Task: estimate the r2SCAN+rVV10 result for AgCuSn2Te4 in Fmm2, orthorhombic.
Answer: electrons per atom (filled shells, Sn 5p) 2.2, electrons per atom (filled shells, Te 5s) 1.8, band centre from the Fermi level (filled shells, Te 5s) -11.60 eV, electrons per atom (filled shells, Te 5p) 4.4 and band centre from the Fermi level (filled shells, Te 5p) -3.07 eV

Task: estimate the r2SCAN meta-GGA result for Sr2NiPd3Ga4 in P-4m2.
Answer: colour CIELAB (L*) 85, colour CIELAB (a*) 1, colour CIELAB (b*) 5 and colour CIELAB (C*) 5